PW6B95-D3(BJ)//ωB97X-D3(BJ) predicts that the metathesis reaction RuH(O)F3 + BH3 → RuH2(O)F2 + BH2F in the gas phase (remark: not checked against measurements; a species has a lower, rearranged form) has an enthalpy change from reactants to products at 298 K of -189.1 kJ mol⁻¹.